HfZrO4 [Pc], vacancy of O, polar orthorhombic phase, Hf and Zr in alternate (001) planes, charge +1, spin 1/2, on the O site with 1 Hf and 2 Zr at a mean 2.11 Å, about C1 symmetry, nucleus: Zr with 6 O at 2.01 to 2.25 Å, 3.94 Å from the atom with the most spin by hybrid DFT (HSE06) -> f-projected spin magnetization within the atom's PAW sphere 0.001 electrons